- Si(110) slab with a single H atom adsorbed on every top-layer atom, band of the bend of SiH bonded to three Si (8 modes per cell) at the reacting site after the step Si-H* + MoO2Cl2 → Si-MoO2Cl* + HCl, slab model with a cell area of 1.3 nm²: r²SCAN+rVV10 (remark: the product may have lower forms) harmonic band position averaged over modes with intensities as weights 628 1/cm, harmonic frequency ω of the deuterated analog (D for H) 470 1/cm
- β-Si3N4(0001) with 6.0 NH2/nm² and 6.0 NH/nm², band of the symmetric N-H stretch of hydrogen-bonded NH2 bonded to Si (the lower in wavenumber of 2 such; 2 modes per cell) at the reacting site after the step N-MoF5* + N2H4 → N-MoF4(NHNH2)* + HF (earlier: MoF6 binds at N-H and loses F as HF; one surface proton had also moved), slab model with a cell area of 1.5 nm²: GGA-PBEsol (remark: such values missed their lab check in r2SCAN+rVV10; the product may have lower forms) harmonic band position averaged over modes with intensities as weights 3320 1/cm